DFT results

1. (110) tetragonal Zn₂Pt₃ surface (P4/mmm), 7.9 Å thick: DFT-r2SCAN electronic DOS in a window of about ±0.2 eV centered on the Fermi energy 0.507 states/eV per atom
2. orthorhombic Zn₂BeTe₃ (Imm2): DFT-r2SCAN enthalpy of formation -0.52 eV per atom
3. rhombohedral In₂ScRbCl₆ (R3), neutral Sc_In (site 2 of 2), 40-atom supercell: DFT-PBEsol average outward movement of the atoms coordinating the defect site -0.524 angstrom, maximum atomic displacement in the host lattice 1.413 angstrom
4. (010) orthorhombic Sn₂ZnNiPt₂La₃ surface (Amm2), 6.5 Å thick: DFT-r2SCAN surface energy 1.02 J m⁻²
5. PtPd2Te3Se3, neutral Pt-on-Te antisite in a sheet, 36-atom cell, from the pure elements: DFT-HSE06 ΔE_f 1.72 eV
6. BaLa2Zn3 (P4/mmm), (110) surface, 10.7 Å film: PET-OMAD-S (machine-learned potential) surface energy 0.58 J m⁻²
7. orthorhombic AlGa₅As₄Sb₂ (Pmm2): DFT-PBEsol computed largest E_g near the Fermi energy 0.206 eV, computed E_gap (HOMO-LUMO) 0.206 eV
8. tetragonal Au₃PtZr₂Hf₂ (I4mm): r2SCAN+SOC V/N 19.3 Å3/atom